| Compound | Symmetry | Functional | Remark | Magnetization M [μB per atom] |
|---|---|---|---|---|
| InNbO$_3$ | R-3, No. 148 | r2SCAN meta-GGA | - | 0.00 |
| TlBi4In6AlS18 | Pm | HSE06+D3 | - | 0.00 |
| OsC$_2$O$_2$I$_2$ | Pbca, No. 61 | r2SCAN meta-GGA | - | 0.00 |
| K8Tl3Ta2O6F9 | I4mm | r2SCAN meta-GGA | - | 0.00 |
| Mn$_5$FeCr$_6$N$_{12}$ | Cmmm, No. 65 | r2SCAN meta-GGA | - | 0.00 |
| Gd$_3$ScO$_6$ | Cmc2$_1$, No. 36 | r2SCAN meta-GGA | the magnetic order is undecided | 0.00 |
| Mg$_{24}$CrV$_5$O$_{30}$ | P-1, No. 2 | r²SCAN+U | the magnetic order is undecided | 0.02 |
| RaTiO$_3$ | Pbcm, No. 57 | HSE06 hybrid DFT | - | 0.00 |
| Y$_7$Th$_2$C$_3$N$_3$F$_6$ | P3m1, No. 156 | r2SCAN meta-GGA | - | 0.00 |
| ilmenite CdTiO3 | R-3 | r²SCAN+U | - | 0.00 |
| Ga$_4$Si$_9$P$_{10}$Te$_3$ | Pm-3, No. 200 | r²SCAN+rVV10 | - | 0.00 |
| Cu$_2$ZnSiTeS$_3$ | Cm, No. 8 | HSE06 hybrid DFT | - | 0.00 |
| RbCa$_{23}$BiZr$_3$O$_{32}$ | Cm, No. 8 | r²SCAN0 | - | 0.00 |
| BaCu$_2$TiS$_4$ | P3$_1$21, No. 152 | r²SCAN+rVV10 | - | 0.00 |
| W$_9$Al | P4/m, No. 83 | r2SCAN meta-GGA | - | 0.00 |
| BaCaSiO4 | Pnma | r2SCAN meta-GGA | - | 0.00 |
| Sr2NiO4 | Pnma | r2SCAN meta-GGA | - | 0.00 |
| Mn$_2$ZrF$_8$·6H$_2$O | C2/c, No. 15 | r²SCAN+U+rVV10 | - | 0.00 |
| Ba$_2$TaSbO$_6$ | R3, No. 146 | r2SCAN meta-GGA | - | 0.00 |
| Mo2GaB2 | Cmmm | r2SCAN meta-GGA | - | 0.00 |
| TlScO$_2$ | R-3m, No. 166 | r²SCAN+rVV10 | - | 0.00 |
| Mg10Ni3O16 | Cm | HSE06 hybrid DFT | - | 0.00 |
| PbZn$_2$O$_4$ | Cmmm, No. 65 | r²SCAN+U | - | 0.00 |
| RhBO3 | R-3c | HSE06 hybrid DFT | - | 0.00 |
| wolframite-type ScTaO4 | P2/c | r2SCAN meta-GGA | - | 0.00 |
| Tb$_4$Ga$_{13}$ | P4/mmm, No. 123 | r2SCAN meta-GGA | 4f moments left out | 0.00 |
| Ca5La6Ga18O6SeS36 | P1 | HSE06 hybrid DFT | - | 0.00 |
| NaSnN | P4/nmm, No. 129 | r2SCAN meta-GGA | - | 0.00 |
| AgSc(SeO$_4$)$_2$ | C2/m, No. 12 | r2SCAN meta-GGA | - | 0.00 |
| Hf3(BO3)4 | I-43d | r2SCAN meta-GGA | - | 0.00 |
| KPt$_2$Ge$_5$ | I4/mcm, No. 140 | r2SCAN meta-GGA | - | 0.00 |
| MgZnGeSeBrCl$_3$ | Pm, No. 6 | r2SCAN meta-GGA | - | 0.00 |